Zn4AuY [P-6m2, hexagonal]
functional: DFT (r2SCAN)
G-modulus: 48 GPa
Young's modulus: 123 GPa

Y3Sr2Te6 [C2/m, monoclinic]
functional: r2SCAN+rVV10
G-modulus: 26 GPa
Young's modulus: 65 GPa